Simulation summary

Q: What does r²SCAN give for Ta₄Mo₃Ir (Pmmm)?
A: The second-order elastic constant C44 is 149 GPa, the second-order elastic constant C55 is 82.3 GPa and the second-order elastic constant C66 is 95.0 GPa.

Task: estimate the r2SCAN+rVV10 result for BaBiS₃ (P2₁2₁2₁).
Answer: formation enthalpy -1.27 eV/atom

Task: estimate the r²SCAN result for La₂NiGe₃ (P6/mmm).
Answer: real permittivity ε′ at 633 nm 5.8 and imaginary part of the dielectric function at 633 nm 20

Q: What does r2SCAN+rVV10 give for SrBi₂ (P2₁/m)?
A: The number of electrons in occupied 6s states per Bi atom is 1.9, the centre of gravity of the occupied Bi 6s states with respect to the Fermi energy is -11.00 eV, the number of electrons in occupied 6p states per Bi atom is 3.7 and the centre of gravity of the occupied Bi 6p states with respect to the Fermi energy is -2.55 eV.

Task: estimate the r2SCAN+U result for SrVO3 (P21/m).
Answer: V NQCC (absolute value) 3.19 MHz and maximum vanadium nuclear quadrupole resonance (NQR) frequency 0.647 MHz

Q: What does r²SCAN give for LaNiCuGe₂ (P4/nmm)?
A: The Vzz(La) is 5.21 ×10²¹ V/m², the asymmetry parameter η of the La EFG tensor is 0.00, the La NQCC (absolute value) is 25.9 MHz, the maximum lanthanum nuclear quadrupole resonance (NQR) frequency is 5.56 MHz, the Vzz(Ni) is -2.10 ×10²¹ V/m² and the asymmetry parameter η of the Ni EFG tensor is 0.00.

Task: estimate the r²SCAN result for Sc₂Co₃Pd (P6₃/mmc).
Answer: number of electrons in occupied 3d states per Sc atom 1.9, centre of gravity of the occupied Sc 3d states with respect to the Fermi energy -2.18 eV, number of electrons in occupied 3d states per Co atom 7.8, centre of gravity of the occupied Co 3d states with respect to the Fermi energy -2.38 eV, number of electrons in occupied 4d states per Pd atom 9.3 and centre of gravity of the occupied Pd 4d states with respect to the Fermi energy -3.85 eV

Task: estimate the r2SCAN+rVV10 result for KSn₃Br₇ (C2/m).
Answer: Vzz(K) -1.75 ×10²¹ V/m², asymmetry parameter η of the K EFG tensor 0.01, K NQCC (absolute value) 2.56 MHz and maximum potassium nuclear quadrupole resonance (NQR) frequency 1.28 MHz

Q: What does r²SCAN give for Sc₂RuP (Amm2)?
A: The shortest Ru–P bond length is 2.43 angstrom, the shortest Sc–P bond length is 2.73 angstrom and the shortest Sc–Ru bond length is 2.73 angstrom.

Q: What does HSE06 give for Ba₂Cu(AsO₄)₂ (C2/m)?
A: The largest magnitude of the magnetisation integrated over one Cu-centred atomic sphere is 0.75 Bohr magnetons.

Task: estimate the r²SCAN result for NiCu (C2/m).
Answer: Vzz(Ni) -4.37 ×10²¹ V/m², asymmetry parameter η of the Ni EFG tensor 0.10, Ni NQCC (absolute value) 17.1 MHz, maximum nickel nuclear quadrupole resonance (NQR) frequency 8.57 MHz, Vzz(Cu) -0.70 ×10²¹ V/m² and asymmetry parameter η of the Cu EFG tensor 0.04

Task: estimate the HSE06 result for Cs₃VO₂S₂ (Imm2).
Answer: calculated minimum vertical gap between the valence and conduction bands 3.52 eV and calculated E_gap with SO coupling 3.46 eV

Task: estimate the r²SCAN result for NbFe6Ge6 (P6/mmm).
Answer: logarithmic derivative of the magnetic moment with respect to volume 0.82 and hydrostatic bulk modulus 148 GPa

Q: What does r²SCAN give for Mn₂Au₈Al (C2/m)?
A: The magnetization M is 0.00 μB/atom.

Q: What does HSE06 give for C₁₃H₆O₄S₅ (Cm)?
A: The calculated electronic band gap is 2.80 eV.

Task: estimate the r²SCAN result for HfMnSi₂ (Pbam).
Answer: number of electrons in occupied 5d states per Hf atom 3.3, centre of gravity of the occupied Hf 5d states with respect to the Fermi energy -2.99 eV, number of electrons in occupied 3d states per Mn atom 6.0, centre of gravity of the occupied Mn 3d states with respect to the Fermi energy -2.28 eV, number of electrons in occupied 3p states per Si atom 2.9 and centre of gravity of the occupied Si 3p states with respect to the Fermi energy -4.00 eV

Task: estimate the r²SCAN result for BaIrSbO₆ (P312).
Answer: magnetization M 0.00 μB/atom

Q: What does r²SCAN give for SrCaY₂In₄ (R3̄m)?
A: The abs. cross section per particle volume (small sphere in water, 400–700 nm) is 15 μm²/μm³ and the abs. cross section per particle volume (small sphere in water, 700–1350 nm) is 6.6 μm²/μm³.

Task: estimate the r²SCAN result for ScCu2Zn2Ga2 (C2/m).
Answer: reflectivity at 450 nm 55 %, reflectivity at 550 nm 57 %, reflectivity at 633 nm 59 % and reflectivity at 650 nm 59 %

Task: estimate the r2SCAN+U result for KCoCrF6 (P-1).
Answer: shortest Cr–F bond length 1.90 angstrom, shortest Co–F bond length 1.98 angstrom and shortest K–F bond length 2.69 angstrom

Task: estimate the r2SCAN+rVV10 result for MnGaSe₃ (C2/m).
Answer: effective hole mass for density of states calculations 1.2 m0, effective valence band density of states (300 K) 3.5e+19 cm^-3 and separation of the two highest valence bands in the VBM spin channel 0.22 eV

Q: What does r2SCAN+rVV10 give for HgI3 (C2)?
A: The average Bader volume of Hg is 26.9 Å³ and the average Bader volume of I is 44.9 Å³.

Task: estimate the r2SCAN+rVV10 result for Y₄ScTe₅ (I4/mmm).
Answer: number of electrons in occupied 4d states per Y atom 2.3, number of electrons in occupied 3d states per Sc atom 1.9, centre of gravity of the occupied Sc 3d states with respect to the Fermi energy -2.99 eV, number of electrons in occupied 5s states per Te atom 1.6, centre of gravity of the occupied Te 5s states with respect to the Fermi energy -12.75 eV and number of electrons in occupied 5p states per Te atom 4.5

Task: estimate the r2SCAN+U+rVV10 result for RbTlCuBr₆ (P1).
Answer: magnitude of ms(Cu) with SOC 0.47 Bohr magnetons